{"compound": "AlLa2O6Ru", "space_group": "R-3, rhombohedral", "system": "uniaxial [0001] strain of -1%", "method": "LDA (VWN)", "net magnetic moment μ [μB/atom]": 0.10}
{"compound": "MoN2Nb", "space_group": "P-6m2, hexagonal", "system": "sheared by +1.12% between the [0001] and [11-20] axes", "method": "PBEsol", "mean nearest-neighbor separation [Å]": 2.152, "smallest first-neighbour distance of nitrogen [Å]": 2.141, "largest N–ligand distance in the first coordination shell [Å]": 2.193}